SnGeSiO<sub>6</sub> (P312), (11-20) surface plane, 4.8 Å thick by PBEsol → ionization energy 7.79 eV
Rb<sub>2</sub>SnBrCl<sub>5</sub> (I4mm) by PBEsol → formation energy per atom -1.53 eV atom⁻¹
Au-Pd-In-Sn compound AuPd<sub>2</sub>InSn<sub>2</sub> (P-3m1), (11-20) surface plane, 4.6 Å thick by r²SCAN+SOC (remark: doubtful: it includes the strain energy of another functional's geometry) → specific surface energy 0.70 J m⁻²
hafnium manganese boride Hf<sub>2</sub>MnB<sub>2</sub> (P4/mbm) by r2SCAN (remark: without LO-TO splitting) → ω<sub>max</sub>(Γ) 707 cm-1
orthorhombic lanthanum yttriate (Pnma), (001) surface plane, 5.8 Å thick by WC (remark: doubtful: it includes the strain energy of another functional's geometry) → specific surface energy 1.25 J m⁻²
radium magnesium sulfide RaMg<sub>2</sub>S<sub>3</sub> (Immm), (010) surface plane, 10.4 Å thick by HSE06 → mean nearest-neighbour distance 2.598 Å, film thickness (nucleus to nucleus) 8.114 Å, shortest interatomic distance 2.416 Å
B4 magnesium selenide, hafnium atom occupying a magnesium lattice site, site fraction 1/24 by r²SCANh → calculated max. energy gap near E<sub>F</sub> 3.290 eV, calculated electronic gap between occupied and empty levels 0.535 eV, net spin magnetic moment per cell 2 μ_B, largest on-site spin moment 1.184 μ_B; vs experimental value: undoped MgSe (zinc blende, F-43m): band gap 4.05 eV (300 K)
Cs<sub>2</sub>MoOBr<sub>5</sub> (I4mm), (100) surface plane, 11.2 Å thick by LDA → EA 5.11 eV
Ni5Cu (P4/mmm), (101) surface, 7.2 Å film by PBEsol → net magnetic moment μ 0.52 μ_B/atom
TaMo<sub>3</sub>Se<sub>2</sub>S<sub>4</sub>Te<sub>2</sub> (Cm) by r²SCAN+D3(BJ) → mean separation ⟨d⟩ between selenium and its 3 closest neighbors 2.549 Å, mean separation ⟨d⟩ between sulfur and its 3 closest neighbors 2.408 Å
zirconium iron aluminum silicide Zr<sub>3</sub>FeAl<sub>3</sub>Si<sub>2</sub> (P-62m), hafnium atom occupying a zirconium lattice site, 16.7% Hf-doped by WC → N(E) within ~0.4 eV of E<sub>F</sub> 0.627 states/eV per atom
Li2ThTl2S4 (C2/m), neutral S-on-Tl antisite, 36-atom cell, from the pure elements by PBEsol → energy of formation 1.96 eV
Hf<sub>3</sub>Zr<sub>3</sub>CN<sub>5</sub> (Pmm2), oxygen atom occupying a nitrogen lattice site (site 3 of 5), site fraction 1/10 by HISS → N(E) within ~0.4 eV of E<sub>F</sub> 0.224 states/eV per atom
Cd3Zn2S2Se3 (Cm) by B3LYP → calculated max. energy gap near E<sub>F</sub> 1.929 eV, calculated electronic gap between occupied and empty levels 1.929 eV
Y-Ru-Al-Sn compound YRu<sub>3</sub>AlSn (P-6m2), cadmium atom occupying an aluminum lattice site, site fraction 1/6 by r2SCAN → a-axis length 5.581 Å, unit-cell edge length c 4.072 Å, average of the 6 shortest interatomic distances from the doping site 2.655 Å, change in average atomic volume 0.884 %
Y-Zn-In compound Y<sub>2</sub>ZnIn (P4/mmm), (110) surface plane, 5.1 Å thick by EV93 → calculated band gap E<sub>g</sub> 0.00 eV